{"compound": "orthorhombic Sc₆Ni₅", "space_group": "No. 71", "method": "phonons alone in r2SCAN, at 300 K", "electronic mean free path ℓ at room temperature from r²SCAN, with any spin–orbit coupling correction included [nm]": 5.7, "resistivity due to phonon scattering at room temperature, calculated with the r2SCAN functional and any correction for spin-orbit interaction [μΩ·cm]": 29.91}
{"compound": "orthorhombic Pd₄Ag₃", "space_group": "No. 71", "method": "r2SCAN meta-GGA", "mass density [g/cm³]": 11.23, "decomposition energy ΔE_d (compound minus competing phases) [meV atom⁻¹]": 13, "E_coh per atom [eV atom⁻¹]": 3.63, "total DOS at the Fermi energy [per eV per atom]": 0.52}
{"compound": "Zn5Se4S", "space_group": "I-4", "method": "r2SCAN+rVV10", "incompressibility [GPa]": 70}
{"compound": "tetragonal Hf₄GaGe", "space_group": "No. 97", "method": "phonons alone in r2SCAN, at 300 K", "electronic mean free path ℓ at room temperature [nm]": 5.51}
{"compound": "TcIr", "space_group": "P-6m2", "method": "r2SCAN meta-GGA", "mass density [g/cm³]": 17.09, "decomposition energy ΔE_d (compound minus competing phases) [meV atom⁻¹]": 92, "E_coh per atom [eV atom⁻¹]": 6.92, "total DOS at the Fermi energy [per eV per atom]": 0.71}
{"compound": "tetragonal Ga₂SiTe", "space_group": "No. 115", "method": "r2SCAN meta-GGA", "electronic contribution to the dielectric constant from r2SCAN": 12.40}
{"compound": "K2Th2S5", "space_group": "Cmce", "method": "r2SCAN+rVV10", "enthalpy of formation [eV atom⁻¹]": -2.08}
{"compound": "trigonal Ba₂Ta₃O₉", "space_group": "No. 164", "method": "r2SCAN meta-GGA", "enthalpy of formation [eV atom⁻¹]": -3.22}
{"compound": "SrSc2S4", "space_group": "Pnma", "method": "perturbation theory (r2SCAN)", "high-frequency dielectric constant used as input to AMSET": 6.5}
{"compound": "stannite Cu2CdSiTe4", "space_group": "I-42m", "method": "TASK", "calculated band gap [eV]": 1.16}
{"compound": "trigonal MgMn₂Sb₂", "space_group": "No. 164", "system": "(202̄1) surface", "method": "r2SCAN meta-GGA", "surface energy γ [J/m2]": 0.60}
{"compound": "tetragonal BeSnP₂", "space_group": "No. 122", "method": "Boltzmann equation in r2SCAN", "r2SCAN BTE coherent share of κ_lat at room temperature [%]": 0.00, "anisotropy factor κ_lat(max)/κ_lat(min) at room temperature from the BTE with the r2SCAN meta-GGA": 1.12, "worst-direction phonon thermal conductivity k_ph at room temperature (Boltzmann transport, r2SCAN) [W/m·K]": 33.02, "average phonon broadening relative to mode frequency at room temperature from the BTE with the r2SCAN functional [%]": 0.30, "direction-averaged lattice contribution to the thermal conductivity at room temperature from Boltzmann transport theory at the r2SCAN level [W/m·K]": 35.62, "r2SCAN orientationally averaged lattice thermal conductivity κ_lat for 20 nm grains at room temperature [W/m·K]": 3.99}